When an O vacancy near the interface of amorphous Al2O3 on amorphous InGaZnO4 (1.4 Å into the amorphous Al2O3 from interface 2, at a site bonded to 3 Al) is calculated with DFT-r2SCAN (remark: one site in one model; shallow levels aren't counted; a nearby site is lower; a lower state of another sort isn't counted; a lower structure may be missing), the stable charge across the gap of amorphous InGaZnO4 is 2 e.
We ran DFT-HSE06 on near-interfacial V_O in an amorphous SiO₂/InGaZnO₄ bilayer, both layers amorphous (3.3 Å into the a-InGaZnO₄ from interface 1) (remark: one site in one model; shallow levels aren't counted; includes a wider rearrangement of the stack; a lower structure may be missing) and found that its stable charge across the gap of amorphous InGaZnO4 is 2 e.
When H interstitial near the amorphous HfO₂/amorphous InGaZnO₄ interface (depth of 5.4 Å in amorphous InGaZnO₄ from interface 2, 1 O neighbor(s) in charge state +1, 1 O neighbor(s) in charge state -1) is calculated with DFT-r2SCAN (remark: one site in one model; shallow levels aren't counted; its depth differs with its charge), the stable charge across the gap of amorphous InGaZnO4 is 1 e.